Simulation summary

According to r2SCAN, VFeCo₄Ga₂ (space group I4₁/amd) has a bulk modulus B of 205 GPa.